[HSE] AgGaS2 [Pna21], (010) surface, ending in S over AgGa, from the bulk band edges: VBM depth below vacuum = 6.63 eV
[r²SCAN+rVV10] C5H3ClCuNS [P2_1/c, #14]: monolayer thickness t (top to bottom atomic plane) = 11.57 Å, bulk layer spacing d = 13.37 Å, shortest interatomic distance between layers = 2.82 Å
[r²SCAN with HSE06 band edges] ScSr2SbO6 [P2_1/c, #14], point defect W_Sb (remark: further charges may be stable): number of unpaired electrons (q = +1) = 0.00, number of unpaired electrons (q = 0) = 1, number of unpaired electrons (q = -1) = 2
[r²SCAN with HSE06 band edges] Zn2MgN2 [P-3m1, #164], point defect O_N, in equilibrium with the competing phases the host would decompose into (remark: further charges may be stable): defect formation enthalpy with the Fermi energy at midgap = 0.80 eV